Computed values

According to r²SCAN+rVV10, the reaction Pb* + 2 F* + 2 CH4(g) → Pb vacancy + Pb(CH3)2(g) + 2 HF(g) at a top Pb atom (originally bonded to 7 F) on PbF₂ (β polymorph), (111) surface (1.35 nm² slab cell) (remark: this method missed its lab check on which materials etch; may include a rearrangement of the surface; the vacancy's form may be peculiar to r2SCAN+rVV10) has an overall reaction energy per removed atom of 5.95 eV.